Relaxed structures from a DFT study of interstitial C near the interface of nitrided SiO2 on the polar faces of 4H-SiC

They can include metastable forms and reference structures, such as a clean host or a free molecule. Learned potentials proposed many of the starting structures, and made any amorphous part.

A periodic cell (C84H3N13O62Si122, charge +1, net moment 1 μB), relaxed in r2SCAN:
284
Lattice="11.0972 0 0 -0.4268 11.089 0 -0.4669 -0.38 26.8402" pbc="T T T"
C 8.036 0.708 0.594
C 2.074 2.079 0.727
C 6.377 6.567 0.735
C 0.386 8.109 0.73
C 10.173 2.945 0.832
N 5.065 1.413 0.945
C 1.267 5.09 0.855
N 8.46 8.816 0.91
N 5.478 9.595 0.913
N 10.609 10.999 0.934
N 7.152 3.64 0.978
N 4.242 4.319 0.983
N 9.317 5.855 0.988
C 3.403 7.341 0.996
N 2.533 10.292 0.982
Si 7.17 10.034 1.306
Si 1.643 0.356 1.41
Si 9.778 1.151 1.359
Si 6.736 1.934 1.381
Si 3.812 2.62 1.379
Si 0.815 3.355 1.442
Si 8.827 4.159 1.446
Si 5.897 4.813 1.434
Si 3.006 5.554 1.443
Si 8.101 7.105 1.397
Si 5.111 7.899 1.378
Si 2.131 8.619 1.44
Si 10.106 9.344 1.36
Si 4.218 10.799 1.403
Si -0.107 6.257 1.459
C 9.739 1.164 3.247
C 10.185 9.279 3.245
C 7.195 10.059 3.222
C 1.637 0.415 3.284
C 6.768 1.894 3.263
C 3.765 2.626 3.271
C 0.8 3.37 3.302
C 8.888 4.127 3.306
C 5.911 4.87 3.301
C 2.934 5.593 3.316
C -0.054 6.344 3.3
C 8.034 7.086 3.276
C 5.077 7.82 3.279
C 2.065 8.553 3.305
C 4.208 10.772 3.284
Si 6.34 0.177 3.912
Si 3.349 0.906 3.923
Si 0.355 1.642 3.914
Si 8.462 2.391 3.914
Si 5.48 3.128 3.914
Si 2.507 3.861 3.935
Si 10.603 4.6 3.928
Si 7.609 5.364 3.935
Si 4.641 6.099 3.934
Si 1.657 6.827 3.935
Si 9.741 7.575 3.92
Si 6.773 8.332 3.909
Si 3.785 9.051 3.927
Si 0.779 9.782 3.924
Si 8.893 10.523 3.889
C 6.33 0.172 5.806
C 3.342 0.907 5.81
C 0.35 1.643 5.797
C 8.463 2.387 5.8
C 5.481 3.128 5.8
C 2.496 3.866 5.813
C 10.6 4.61 5.804
C 7.606 5.359 5.812
C 4.63 6.094 5.814
C 1.637 6.824 5.816
C 9.739 7.569 5.802
C 6.757 8.315 5.804
C 3.768 9.041 5.815
C 0.775 9.773 5.806
C 8.888 10.514 5.782
Si 1.631 0.408 6.426
Si 9.739 1.146 6.418
Si 6.757 1.896 6.437
Si 3.777 2.634 6.432
Si 0.784 3.371 6.425
Si 8.882 4.12 6.421
Si 5.901 4.856 6.441
Si 2.924 5.594 6.436
Si -0.079 6.339 6.429
Si 8.032 7.08 6.443
Si 5.049 7.815 6.446
Si 2.058 8.548 6.45
Si 10.165 9.29 6.437
Si 7.181 10.033 6.437
Si 4.194 10.766 6.445
C 1.626 0.398 8.298
C 9.732 1.137 8.291
C 6.75 1.895 8.322
C 3.776 2.635 8.305
C 0.776 3.369 8.3
C 8.872 4.121 8.29
C 5.892 4.852 8.324
C 2.92 5.594 8.309
C -0.092 6.341 8.3
C 8.026 7.074 8.329
C 5.037 7.808 8.329
C 2.048 8.543 8.339
C 10.161 9.29 8.323
C 7.17 10.027 8.323
C 4.184 10.761 8.333
Si 2.075 2.112 8.905
Si 10.133 2.869 8.886
Si 1.203 5.126 8.904
Si -0.076 -0.073 8.954
Si 8.028 0.661 8.956
Si 5.04 1.399 8.96
Si 7.174 3.624 8.953
Si 4.186 4.357 8.962
Si 9.31 5.834 8.951
Si 6.314 6.576 8.963
Si 3.33 7.311 8.974
Si 0.333 8.053 8.97
Si 8.454 8.802 8.96
Si 5.462 9.526 8.969
Si 2.471 10.268 8.974
C 10.118 2.864 10.733
C 8.024 0.661 10.85
C 2.077 2.099 10.763
C 7.173 3.625 10.846
C 1.195 5.133 10.76
C 9.304 5.827 10.848
C 8.45 8.807 10.848
C -0.076 -0.066 10.856
C 5.028 1.395 10.851
C 4.179 4.356 10.864
C 6.307 6.572 10.853
C 3.313 7.301 10.875
C 0.313 8.047 10.873
C 5.449 9.512 10.864
C 2.457 10.261 10.88
Si 0.763 3.363 11.17
Si 8.021 7.075 11.45
Si 1.621 0.425 11.52
Si 9.742 1.173 11.462
Si 6.736 1.9 11.462
Si 3.736 2.628 11.476
Si 8.898 4.09 11.461
Si 5.895 4.848 11.491
Si 2.873 5.568 11.493
Si -0.09 6.303 11.5
Si 5.018 7.779 11.511
Si 2.018 8.527 11.502
Si 10.152 9.311 11.492
Si 7.155 10.026 11.474
Si 4.174 10.754 11.48
C 0.757 3.354 12.894
C 6.715 1.906 13.329
C 8.022 7.082 13.309
C 9.753 1.198 13.364
C 3.712 2.634 13.382
C 8.925 4.074 13.385
C 5.922 4.852 13.402
C 2.841 5.53 13.414
C -0.104 6.28 13.446
C 4.992 7.746 13.433
C 1.994 8.518 13.384
C 10.141 9.341 13.397
C 7.141 10.031 13.359
C 4.165 10.736 13.368
C 1.617 0.443 13.51
Si 0.387 1.867 13.922
Si 2.239 3.766 13.9
Si -0.348 4.412 13.922
Si 7.675 5.356 13.93
Si 6.285 0.179 13.958
Si 3.358 0.91 14.019
Si 8.431 2.38 13.964
Si 5.445 3.143 13.995
Si 9.702 7.61 13.955
Si 6.725 8.285 13.988
Si 3.709 9.008 13.951
Si 8.833 10.577 13.97
Si 4.558 5.98 14.05
Si 1.591 6.764 14.07
Si 0.741 9.772 14.09
C 0.77 3.335 15.215
O 7.926 5.493 15.545
H 6.738 8.277 15.469
O 3.654 0.974 15.646
O 8.405 2.199 15.607
O 3.504 8.964 15.576
O 8.584 10.753 15.609
N 6.326 0.411 15.701
O 4.478 5.657 15.677
N 9.517 7.813 15.661
N 5.384 3.101 15.753
N 1.644 6.826 15.843
N 0.75 9.456 15.845
Si 7.94 0.755 16.227
Si 5.081 1.461 16.295
H 0.761 3.309 16.305
Si 2.147 8.46 16.31
Si 8.97 6.368 16.413
O 10.331 5.468 16.649
Si 4.974 4.486 16.706
Si -0.615 8.792 16.708
Si 0.598 6.262 17.107
O 6.087 5.223 17.612
O 8.204 6.856 17.723
O 0.036 7.677 17.718
O 7.896 0.828 17.815
O 3.93 3.905 17.849
O 2.6 8.429 17.843
O 4.947 1.494 17.914
O 9.732 9.661 17.854
O 1.142 5.595 18.499
Si 6.887 6.307 18.47
O 0.322 0.597 18.788
Si 4.029 2.555 18.752
O 6.005 7.61 18.845
O 2.553 1.94 18.966
Si 10.018 10.456 19.223
Si 7.632 0.365 19.331
Si 2.475 8.801 19.395
O 6.069 10.287 19.449
O 2.086 10.372 19.473
Si 1.74 0.708 19.566
O 7.513 5.477 19.692
O 9.04 -0.208 19.839
Si 0.697 6.274 19.924
Si 5.551 8.785 19.858
O 3.951 8.716 20.047
O 1.44 7.732 20.084
O 7.424 1.722 20.198
O 4.676 2.742 20.216
O 10.159 6.142 20.155
O -0.373 9.793 20.57
Si 8.774 5.446 20.686
O 8.961 3.863 21.06
O 1.364 0.903 21.151
O 1.292 5.386 21.167
O 6.181 8.391 21.297
Si 7.916 2.671 21.427
Si 5.134 2.549 21.743
Si 0.197 10.695 21.811
O 8.182 6.277 21.939
O 6.532 3.351 21.979
O 5.478 1.017 22.198
O 7.645 10.325 22.228
O 8.614 1.77 22.584
Si 6.636 9.148 22.634
O 3.914 3.026 22.684
Si 1.201 5.628 22.741
O 10.541 0.024 22.814
O 1.295 9.965 22.754
Si 8.983 0.27 23.061
O 1.844 7.072 23.139
O -0.348 5.653 23.262
Si 7.365 6.492 23.293
O 5.352 9.769 23.394
O 5.845 5.966 23.515
Si 5.312 0.211 23.593
O 2.006 4.543 23.6
O 7.357 8.078 23.603
O 3.747 0.237 23.914
Si 3.211 3.553 24.022
Si 2.046 10.387 24.121
O 8.253 5.701 24.381
O 8.624 -0.055 24.628
Si 9.815 5.588 24.561
Si 2.398 7.48 24.581
O 6.143 0.845 24.845
O 2.553 9.03 24.813
O 4.359 4.288 24.892
Si 5.011 5.759 24.89
O 2.513 2.465 24.97
O 3.753 6.774 24.983
O 1.524 0.039 25.18
O -0.114 1.941 25.243
O 8.255 2.312 25.392
O 10.093 4.281 25.41
O 10.106 6.962 25.522
Si 7.605 0.809 25.565
Si 1.397 1.564 25.706
O 1.207 7.013 25.688
Si 9.736 2.763 25.855
O 5.998 6.082 26.128
C 0.051 7.295 26.206
H 0.827 4.677 26.604

A periodic cell (C84H3N13O62Si122, charge +1, net moment 1 μB), relaxed in r2SCAN:
284
Lattice="11.0972 0 0 -0.4268 11.089 0 -0.4669 -0.38 26.8402" pbc="T T T"
C 3.197 7.243 0.429
C 7.985 0.705 0.548
C 6.393 6.441 0.487
Si 5.026 7.804 0.473
C 2.021 2.054 0.706
C 0.182 7.954 0.677
N 5.409 9.589 0.701
C 10.126 2.945 0.789
N 5.001 1.368 0.928
N 4.186 4.272 0.943
C 1.206 5.057 0.861
N 8.37 8.794 0.868
N 2.448 10.25 0.921
N 10.54 10.974 0.899
N 7.088 3.6 0.979
N 9.24 5.824 1
Si 7.105 10.005 1.231
Si 9.727 1.142 1.306
Si 8.025 7.08 1.344
Si 2.006 8.543 1.275
Si 10.041 9.296 1.3
Si 4.127 10.747 1.334
Si 1.571 0.325 1.357
Si 6.678 1.897 1.356
Si 3.75 2.58 1.352
Si 0.759 3.332 1.42
Si 8.772 4.135 1.427
Si 5.831 4.779 1.382
Si 2.949 5.515 1.372
Si -0.169 6.253 1.457
C 4.981 7.759 2.245
C 1.578 0.381 3.246
C 9.681 1.144 3.212
C 6.705 1.859 3.247
C 3.711 2.601 3.25
C 7.958 7.063 3.249
C 1.998 8.495 3.204
C 10.114 9.246 3.21
C 7.112 10.027 3.183
C 4.145 10.721 3.241
C 0.743 3.341 3.287
C 8.824 4.096 3.296
C 5.848 4.858 3.274
C 2.892 5.589 3.265
C -0.122 6.293 3.309
C 5.006 7.841 3.555
Si 8.834 10.504 3.847
Si 6.271 0.146 3.894
Si 3.286 0.881 3.888
Si 0.299 1.612 3.887
Si 8.404 2.362 3.895
Si 5.426 3.097 3.891
Si 2.447 3.837 3.903
Si 10.542 4.568 3.922
Si 7.553 5.339 3.92
Si 1.587 6.796 3.906
Si 9.686 7.54 3.895
Si 0.712 9.743 3.866
Si 4.556 5.984 3.99
Si 6.799 8.33 3.971
Si 3.62 9.078 3.975
C 6.272 0.146 5.794
C 3.29 0.89 5.784
C 0.3 1.618 5.777
C 8.411 2.363 5.785
C 5.433 3.111 5.783
C 2.446 3.853 5.789
C 10.547 4.58 5.8
C 7.554 5.341 5.804
C 4.577 6.068 5.838
C 1.589 6.806 5.798
C 9.684 7.545 5.787
C 6.725 8.306 5.841
C 3.686 9.041 5.844
C 0.723 9.745 5.769
C 8.833 10.496 5.755
Si 1.579 0.382 6.401
Si 9.69 1.125 6.401
Si 6.707 1.874 6.424
Si 3.726 2.618 6.413
Si 0.733 3.347 6.411
Si 8.833 4.096 6.413
Si 5.862 4.828 6.447
Si 2.86 5.573 6.439
Si -0.131 6.314 6.415
Si 10.112 9.269 6.413
Si 7.137 10.028 6.445
Si 7.992 7.055 6.453
Si 4.996 7.808 6.453
Si 1.987 8.526 6.457
Si 4.137 10.762 6.45
C 1.584 0.378 8.28
C 9.689 1.118 8.278
C 6.705 1.879 8.313
C 3.732 2.619 8.291
C 0.736 3.35 8.289
C 8.827 4.102 8.284
C 5.85 4.834 8.325
C 2.874 5.577 8.308
C -0.135 6.322 8.291
C 7.985 7.054 8.333
C 4.992 7.794 8.33
C 1.996 8.524 8.342
C 10.116 9.272 8.307
C 7.128 10.016 8.326
C 4.139 10.749 8.334
Si -0.118 -0.092 8.943
Si 2.033 2.093 8.895
Si 10.094 2.851 8.876
Si 1.159 5.107 8.903
Si 7.988 0.649 8.953
Si 4.997 1.387 8.957
Si 7.134 3.606 8.952
Si 4.143 4.34 8.961
Si 9.27 5.814 8.95
Si 6.274 6.56 8.965
Si 3.283 7.294 8.977
Si 0.285 8.034 8.969
Si 8.413 8.787 8.958
Si 5.42 9.515 8.97
Si 2.426 10.252 8.972
C 10.086 2.85 10.724
C -0.11 -0.083 10.847
C 7.988 0.65 10.845
C 4.992 1.384 10.847
C 2.044 2.083 10.755
C 7.139 3.611 10.842
C 1.163 5.12 10.761
C 9.272 5.813 10.847
C 8.415 8.793 10.847
C 4.146 4.342 10.865
C 6.274 6.559 10.854
C 3.278 7.285 10.876
C 0.276 8.031 10.873
C 5.413 9.499 10.863
C 2.422 10.245 10.877
Si 0.731 3.347 11.167
Si 1.588 0.41 11.516
Si 9.71 1.158 11.453
Si 6.7 1.888 11.46
Si 3.702 2.615 11.477
Si 8.867 4.077 11.456
Si 5.864 4.835 11.495
Si 2.843 5.553 11.504
Si -0.122 6.289 11.506
Si 7.99 7.061 11.454
Si 4.985 7.766 11.512
Si 1.982 8.511 11.503
Si 10.118 9.296 11.493
Si 7.12 10.014 11.473
Si 4.139 10.742 11.479
C 0.733 3.341 12.891
C 6.684 1.897 13.326
C 7.998 7.071 13.316
C 9.726 1.185 13.351
C 3.687 2.624 13.384
C 8.901 4.063 13.373
C 5.902 4.844 13.406
C 2.823 5.516 13.436
C 4.968 7.736 13.431
C 1.968 8.501 13.384
C 10.113 9.327 13.401
C 7.112 10.022 13.358
C 4.137 10.727 13.366
C 1.591 0.43 13.505
C -0.128 6.266 13.455
Si 0.358 1.853 13.917
Si 8.406 2.372 13.946
Si 2.212 3.75 13.906
Si -0.374 4.396 13.92
Si 7.659 5.344 13.94
Si 3.684 8.998 13.945
Si 6.256 0.172 13.963
Si 3.332 0.901 14.02
Si 5.421 3.139 14.005
Si 9.677 7.597 13.971
Si 6.699 8.277 13.99
Si 8.805 10.568 13.965
Si 4.548 5.975 14.069
Si 1.568 6.748 14.091
Si 0.719 9.758 14.087
C 0.737 3.314 15.213
H 6.711 8.269 15.471
O 3.635 0.977 15.645
O 8.388 2.205 15.585
O 7.943 5.468 15.554
O 3.49 8.959 15.569
O 8.556 10.753 15.6
N 6.303 0.418 15.705
O 4.535 5.684 15.707
N 9.504 7.792 15.682
N 5.372 3.11 15.764
N 0.74 9.443 15.836
N 1.637 6.812 15.866
Si 7.923 0.767 16.214
Si 5.056 1.469 16.304
H 0.722 3.289 16.302
Si 2.139 8.452 16.31
Si 8.981 6.337 16.442
Si 5 4.501 16.742
O 10.353 5.458 16.7
Si -0.619 8.788 16.711
Si 0.612 6.265 17.169
O 6.114 5.186 17.711
O 0.036 7.692 17.732
O 7.915 0.882 17.795
O 3.914 3.93 17.848
O 8.217 6.792 17.763
O 2.604 8.426 17.836
O 9.757 9.697 17.838
O 4.903 1.51 17.919
Si 6.862 6.362 18.519
O 1.17 5.654 18.587
O 5.947 7.687 18.703
O 0.28 0.654 18.849
Si 3.999 2.584 18.761
O 2.517 1.991 18.998
Si 10.006 10.472 19.228
Si 7.619 0.388 19.295
O 6.019 10.35 19.341
Si 2.472 8.852 19.373
O 2.072 10.419 19.39
Si 1.722 0.738 19.588
O 8.999 -0.248 19.806
Si 5.532 8.846 19.756
O 7.417 5.804 19.925
Si 0.676 6.373 19.992
O 3.945 8.777 20.027
O 10.135 6.211 20.069
O 1.434 7.826 20.099
O 7.41 1.729 20.172
O 4.661 2.786 20.215
O -0.384 9.794 20.563
Si 8.801 5.522 20.709
O 8.913 3.898 20.858
O 1.415 0.849 21.193
O 6.242 8.463 21.157
Si 7.924 2.712 21.361
O 1.163 5.623 21.353
Si 5.134 2.561 21.734
Si 0.202 10.652 21.83
O 6.541 3.345 21.959
O 5.427 1.015 22.156
O 8.586 6.16 22.171
O 7.553 10.507 22.16
O 8.7 1.871 22.517
Si 6.633 9.238 22.501
O 3.95 3.039 22.715
O 10.522 0.013 22.786
O 1.255 9.872 22.794
Si 1.314 5.752 22.943
Si 8.979 0.353 23.009
O 2.502 6.825 23.316
O 5.329 9.762 23.305
Si 7.731 6.657 23.416
O 7.453 8.236 23.432
Si 5.282 0.199 23.547
O 1.798 4.326 23.502
O 6.278 5.902 23.494
O -0.019 6.191 23.748
O 3.725 0.164 23.903
Si 3.147 3.601 23.978
Si 2.026 10.312 24.153
O 8.628 0.028 24.577
O 4.18 4.646 24.679
O 8.607 6.438 24.734
Si 2.897 7.424 24.745
O 6.134 0.865 24.779
Si 5.322 5.761 24.767
O 2.552 8.972 24.889
O 2.628 2.502 25.044
O 1.506 0.087 25.134
Si 10.123 6.051 25.06
O 4.519 7.205 25.117
O -0.071 2.12 25.201
O 8.257 2.385 25.351
O 10.028 4.463 25.433
Si 7.597 0.877 25.509
Si 1.409 1.619 25.667
Si 9.734 2.912 25.805
O 2.191 6.577 25.942
O 6.303 5.555 26.032
O -0.419 7.19 26.11
H 0.773 4.681 26.611

A periodic cell (C84H3N13O62Si122, charge +2), relaxed in r2SCAN:
284
Lattice="11.0972 0 0 -0.4268 11.089 0 -0.4669 -0.38 26.8402" pbc="T T T"
Si 4.99 7.914 0.298
C 7.966 0.712 0.53
C 6.326 6.556 0.51
C 2.014 2.041 0.707
C 0.253 7.919 0.694
N 5.385 9.57 0.734
C 10.121 2.942 0.788
N 4.974 1.361 0.93
N 7.061 3.619 0.949
C 1.21 5.06 0.889
N 8.365 8.795 0.861
N 2.426 10.217 0.947
N 10.523 10.967 0.891
N 4.146 4.272 0.976
N 9.221 5.833 1
Si 7.095 10.012 1.216
Si 9.703 1.139 1.301
Si 6.658 1.902 1.338
Si 5.808 4.802 1.345
Si 8.005 7.09 1.338
Si 10.037 9.289 1.28
Si 4.108 10.749 1.339
Si 1.54 0.324 1.361
Si 3.722 2.559 1.371
Si 0.745 3.31 1.435
Si 8.756 4.135 1.416
C 3.418 7.321 1.354
Si 1.935 8.595 1.45
Si 2.91 5.41 1.528
Si -0.188 6.239 1.478
C 4.259 7.577 2.332
C 9.64 1.125 3.206
C 6.673 1.853 3.231
C 7.913 7.051 3.236
C 10.073 9.231 3.202
C 7.062 10.019 3.158
C 4.11 10.712 3.244
C 1.537 0.369 3.255
C 3.674 2.582 3.266
C 0.699 3.315 3.301
C 8.788 4.085 3.286
C 5.813 4.849 3.258
C -0.165 6.277 3.326
C 1.904 8.519 3.324
C 2.816 5.505 3.376
C 4.948 7.763 3.413
Si 8.79 10.486 3.843
Si 6.237 0.143 3.891
Si 3.241 0.871 3.906
Si 0.251 1.593 3.9
Si 8.369 2.349 3.894
Si 5.394 3.078 3.894
Si 10.5 4.547 3.937
Si 7.516 5.323 3.919
Si 9.64 7.531 3.906
Si 6.736 8.319 3.91
Si 0.632 9.756 3.928
Si 2.386 3.775 3.97
Si 4.501 5.889 4.043
Si 1.522 6.77 3.975
Si 3.54 9.121 4.012
C 8.786 10.472 5.749
C 6.233 0.132 5.785
C 3.25 0.863 5.795
C 0.257 1.597 5.785
C 8.372 2.345 5.782
C 5.394 3.092 5.784
C 2.4 3.812 5.833
C 10.507 4.559 5.809
C 7.513 5.319 5.799
C 1.541 6.781 5.84
C 9.639 7.529 5.79
C 6.656 8.278 5.784
C 3.656 9.008 5.845
C 0.669 9.737 5.807
C 4.533 6.039 5.862
Si 1.535 0.369 6.431
Si 9.646 1.103 6.409
Si 6.672 1.857 6.431
Si 3.691 2.591 6.44
Si 0.685 3.32 6.441
Si 8.793 4.075 6.423
Si -0.183 6.292 6.44
Si 7.941 7.037 6.444
Si 10.061 9.252 6.437
Si 7.089 10.001 6.433
Si 5.83 4.8 6.466
Si 2.812 5.54 6.474
Si 4.959 7.778 6.463
Si 1.937 8.506 6.481
Si 4.107 10.747 6.462
C 1.548 0.363 8.296
C 9.651 1.098 8.28
C 6.67 1.858 8.312
C 3.7 2.597 8.306
C 0.696 3.331 8.306
C 8.79 4.083 8.288
C 5.815 4.813 8.333
C 2.837 5.554 8.328
C -0.176 6.303 8.305
C 7.943 7.038 8.323
C 4.956 7.773 8.33
C 10.075 9.254 8.319
C 7.089 9.99 8.312
C 4.104 10.727 8.335
C 1.963 8.508 8.352
Si 1.999 2.076 8.915
Si 10.055 2.831 8.89
Si 1.119 5.088 8.924
Si -0.155 -0.109 8.957
Si 7.951 0.625 8.955
Si 4.966 1.367 8.97
Si 7.1 3.584 8.963
Si 4.11 4.319 8.981
Si 9.229 5.797 8.96
Si 6.239 6.54 8.975
Si 3.249 7.274 8.992
Si 0.246 8.016 8.984
Si 8.373 8.767 8.965
Si 5.386 9.493 8.976
Si 2.391 10.236 8.987
C 10.055 2.832 10.732
C 7.957 0.63 10.843
C 2.015 2.067 10.767
C 7.11 3.593 10.846
C 1.133 5.104 10.774
C 8.382 8.775 10.848
C -0.14 -0.1 10.853
C 4.963 1.366 10.851
C 4.118 4.325 10.876
C 9.239 5.797 10.852
C 6.244 6.542 10.857
C 3.249 7.268 10.884
C 0.246 8.014 10.879
C 5.383 9.482 10.863
C 2.393 10.23 10.883
Si 0.701 3.331 11.181
Si 1.558 0.394 11.53
Si 9.679 1.14 11.46
Si 6.672 1.87 11.467
Si 3.675 2.599 11.492
Si 8.837 4.06 11.466
Si 5.838 4.818 11.507
Si 2.816 5.537 11.521
Si -0.152 6.272 11.52
Si 7.96 7.044 11.466
Si 4.957 7.75 11.522
Si 1.953 8.496 11.513
Si 10.087 9.278 11.502
Si 7.09 9.996 11.479
Si 4.111 10.727 11.487
C 0.709 3.327 12.901
C 6.661 1.883 13.326
C 7.973 7.056 13.324
C 9.701 1.168 13.351
C 3.665 2.612 13.392
C 8.879 4.048 13.376
C 5.883 4.832 13.411
C 2.804 5.502 13.45
C 4.944 7.724 13.434
C 1.944 8.49 13.386
C 10.087 9.31 13.402
C 7.086 10.007 13.358
C 4.114 10.715 13.367
C 1.567 0.417 13.51
C -0.149 6.252 13.463
Si 0.333 1.837 13.926
Si 8.383 2.357 13.947
Si 2.189 3.734 13.919
Si -0.396 4.381 13.931
Si 3.661 8.989 13.947
Si 6.233 0.159 13.966
Si 3.311 0.889 14.03
Si 5.402 3.129 14.013
Si 7.642 5.328 13.952
Si 9.654 7.581 13.98
Si 6.675 8.263 13.999
Si 8.781 10.55 13.964
Si 4.533 5.965 14.082
Si 1.551 6.741 14.1
Si 0.692 9.745 14.093
C 0.712 3.294 15.222
H 6.687 8.259 15.478
O 3.623 0.973 15.649
O 8.372 2.188 15.582
O 7.946 5.442 15.562
O 3.467 8.97 15.566
O 8.538 10.732 15.596
N 6.285 0.406 15.704
O 4.558 5.692 15.719
N 9.488 7.767 15.688
N 5.37 3.108 15.768
N 0.709 9.438 15.836
N 1.64 6.818 15.866
Si 7.908 0.748 16.209
Si 5.047 1.466 16.307
H 0.697 3.267 16.311
Si 2.118 8.465 16.315
Si 8.991 6.305 16.453
O 10.375 5.442 16.7
Si 10.455 8.768 16.718
Si 5.02 4.506 16.755
Si 0.628 6.26 17.172
O 0.041 7.683 17.731
O 7.913 0.859 17.784
O 3.909 3.942 17.832
O 6.129 5.171 17.751
O 8.247 6.747 17.784
O 2.586 8.481 17.837
O 9.706 9.656 17.844
O 4.898 1.513 17.92
O 1.238 5.662 18.569
Si 6.897 6.34 18.561
Si 3.989 2.598 18.742
O 5.994 7.678 18.72
O 0.316 0.601 18.755
O 2.506 2.01 18.963
Si 10.013 10.465 19.203
Si 7.644 0.405 19.297
Si 2.493 8.877 19.384
O 6.063 10.349 19.376
O 2.114 10.447 19.457
Si 1.72 0.753 19.553
O 9.039 -0.187 19.817
Si 5.564 8.839 19.764
O 7.479 5.814 19.975
O 10.21 6.187 20.021
Si 0.744 6.366 19.982
O 3.974 8.777 20.01
O 7.458 1.782 20.122
O 1.47 7.832 20.104
O 4.648 2.815 20.192
O -0.374 9.803 20.545
Si 8.891 5.548 20.729
O 8.988 3.926 20.927
O 1.337 0.925 21.136
O 6.231 8.43 21.176
Si 7.965 2.734 21.34
O 1.235 5.61 21.344
Si 5.196 2.592 21.68
Si 0.197 10.698 21.789
O 6.581 3.403 21.881
O 5.585 1.055 22.067
O 8.81 6.291 22.162
O 7.631 10.388 22.17
O 8.67 1.826 22.497
Si 6.635 9.176 22.525
O 4.042 3.019 22.72
O 1.309 9.962 22.718
O 10.547 0.018 22.802
Si 1.387 5.779 22.93
Si 8.99 0.317 22.988
O 2.331 7.019 23.341
O 5.363 9.831 23.3
Si 5.345 0.286 23.463
O 2.011 4.434 23.535
Si 7.94 6.632 23.452
O 7.363 8.128 23.48
O 6.79 5.496 23.597
O 3.764 0.396 23.699
O 0.023 6.054 23.737
O 4.844 7.086 23.777
Si 3.303 3.619 24.002
Si 2.156 10.445 24.004
Si 3.422 7.669 24.293
Si 5.5 5.762 24.508
O 8.627 0.021 24.569
O 2.94 9.166 24.593
O 4.412 4.584 24.707
O 6.143 0.924 24.753
O 8.826 6.655 24.799
O 1.652 0.114 25.102
O 2.686 2.569 25.086
Si 10.259 6.043 25.083
O -0.021 2.131 25.206
O 8.29 2.39 25.342
Si 7.604 0.893 25.473
O 10.03 4.474 25.488
Si 1.474 1.637 25.646
Si 9.765 2.906 25.797
O 3.635 7.176 25.852
O 6.229 5.998 25.966
O -0.082 7.089 26.146
H 0.814 4.666 26.641
